Computed values

| compound | system | method | remark | result |
|---|---|---|---|---|
| isolated Co⁰–Rb⁰ atom pair | lowest electronic state found, head-on collision, vs. center-of-mass energy | scalar-relativistic CCSD(T) | not checked against measurements | distance of closest approach at 1 eV 2.046 Å; distance of closest approach at 3 eV 1.808 Å; distance of closest approach at 10 eV 1.515 Å; distance of closest approach at 30 eV 1.269 Å; distance of closest approach at 100 eV 1.011 Å; distance of closest approach at 300 eV 0.800 Å |
| isolated Ge⁰–Lu⁰ atom pair | lowest electronic state found, head-on collision, vs. center-of-mass energy | scalar-relativistic PBE0 | not checked against measurements | distance of closest approach at 1000 eV 0.660 Å; distance of closest approach at 3000 eV 0.4834 Å |